According to r²SCAN-D4//ωB97X-D3(BJ), the gas-phase dissociative electron attachment e⁻ + Ir(Me-amd)(CO)2 → Ir(CO)2 + Me-amd⁻ (Me-amd: N,N'-dimethylacetamidinato) (remark: not checked against measurements) has a thermochemical threshold at 0 K of 2.78 eV.
According to ωB97M-V/C-PCM//B3LYP-D4, the aqueous cleavage of the Si-Br bond of SiH(SiH3)2-Br (a cluster model of silicon after a halogen's etch) by water (3 further explicit waters, in pure water, associative path) (remark: this method missed its lab check; the change with temperature is unreliable; rough, as its top isn't a saddle) has a log10 of the Eyring rate constant per bond (s⁻¹) in pure water at 80 °C of 7.7 and a log10 of the Eyring rate constant per bond (s⁻¹) in pure water at 160 °C of 7.4.